Computed values

Formula	Symmetry	Method	Remark	Mean electron mass [electron masses]
Co3IrSb4TeSe3	R3	r2SCAN	doubtful	0.53
BeCdHgZnS4	Pm	r2SCAN	-	0.19